compound & symmetry & theory & result \\
\hline
Rh$_5$CuAl$_6$ & Immm, #71 & DFT-r2SCAN & imaginary part of the interband dielectric function at 0.5 eV 58; imaginary part of the interband dielectric function at 0.75 eV 41; imaginary part of the interband dielectric function at 1 eV 44; imaginary part of the interband dielectric function at 1.25 eV 28; imaginary part of the interband dielectric function at 1.5 eV 19; imaginary part of the interband dielectric function at 2 eV 11 \\
MgCr$_2$Ir$_3$ & P4/mmm, #123 & DFT-r2SCAN & unscreened Drude plasma frequency ħω_p 4.40 eV; minimum unscreened plasma energy over polarizations 2.51 eV; −ε$_1$/ε$_2$ at 633 nm 0.38; solar absorptance of an opaque sample 33 %; luminous transmittance T$_{lum}$ for a 10 nm thin film 17 %; bandwidth of hyperbolic dispersion 0.00 eV \\